First-principles data

Q: What does HSE06 give for a Si DB (back bonds: 2 Ge, 1 Si) near the HfO₂/SiO₂/Si₀.₇₅Ge₀.₂₅(001) interface (Si₀.₇₅Ge₀.₂₅ pseudomorphic to Si) (0.6 Å into the Si0.75Ge0.25 from interface 4, the lower (001) face of Si0.75Ge0.25 against SiO2, total charge 0, reaction: Si-F + H2O → Si-OH + HF) (remark: one path at one site in one model; not checked against measurements)?
A: The forward barrier height is 1.64 eV, the ETS − EFS is 1.34 eV and the total-energy change from initial to final state is 0.29 eV.